Calculated properties

- TaPt in Cmcm, #63: PET-MAD-S 1.6 (machine-learned potential) K0 250 GPa
- VSn2S6 in R-3, #148: rVV10 K0 41 GPa